ScZrCoZn [P4mm], +3% shear strain between [001] and [100] / DFT-PBEsol / net moment: 0.12 μB per atom
Ga2Sb [P63/mmc] / TM / volume: 20.6 Å³ per atom
Ba2MgS3 [Immm] / SOGGA11 / computed band gap: 2.32 eV
Ga8NP7 [P-4m2] / HSE12 / computed band gap: 1.71 eV
Cs₂SrF₄ [I4/mmm], +0.5% biaxial strain in the (001) plane / PET-OMAD-S+D3(BJ) (machine-learned potential) / volume: 22.8 Å³ per atom
TiPdGe [P-62m], +1.2% biaxial strain in the (0001) plane / DFT-r2SCAN / strain normal to the (0001) plane: -1.597 %
HfPdIn [Cmcm] / DFT-r2SCAN / density of states within about 0.2 eV of the Fermi level: 0.537 states/eV per atom / Drude plasma energy (mean over directions): 4.014 eV / resistivity times mean free path, ρλ (mean over directions): 14.96 10⁻¹⁶ Ω m²
Heusler MnIr₂Al / DFT (LDA) / density of states within about 0.2 eV of the Fermi level: 0.615 states/eV per atom / mean Fermi velocity: 2.457 10⁵ m/s / spin polarisation near the Fermi level: 97.35 % / largest spin moment on one atom: 3.259 μB
Y₂PtCu [P4/mmm] / DFT-PBEsol / resistivity times mean free path, ρλ (mean over directions): 9.525 10⁻¹⁶ Ω m² / resistivity times mean free path, ρλ (in the basal plane): 9.956 10⁻¹⁶ Ω m² / resistivity times mean free path, ρλ (along c): 8.766 10⁻¹⁶ Ω m² / Poisson's ratio (Hill average): 0.329 / longitudinal speed of sound in a polycrystal: 4.138 km/s / transverse speed of sound in a polycrystal: 2.088 km/s
Lu4N2O3 [C2/m] / DFT-PBEsol / transverse speed of sound in a polycrystal: 2.608 km/s / elastic Debye temperature: 356.7 K
MgRh₂In [Fm-3m] / MACE-MPA-0 (machine-learned potential) / volume: 16.3 Å³ per atom
WIr₂Ga [P4/mmm] / BEEF-vdW / volume: 14.8 Å³ per atom
Y₂Sc₆O [Fm-3m] / DFT-PBEsol / lowest optical phonon at the zone centre (negative if imaginary): 96.18 cm⁻¹
Zn3S2Se [P3m1], +3% biaxial strain in the (0001) plane / PET-OMAD-S+D3(BJ) (machine-learned potential) / energy relative to the unstrained cell: 15.93 meV/atom / mean in-plane stress, positive in tension: 4.192 GPa
BaHfN₂ [P4/nmm] / DFT-PBEsol / volume: 17.5 Å³ per atom
KLiZnSe₂ [I-4m2] / DFT-PBEsol / computed band gap: 1.81 eV